Simulation summary

Task: estimate the r²SCAN+rVV10 result for SiMe3(NMe2) adsorbed on Ge(110), with one H on each top Ge atom (coverage 0.74 × 10¹⁴ cm⁻², molecular state).
Answer: shortest nonbonded distance from N of the adsorbed species to H of the substrate surface 2.48 Å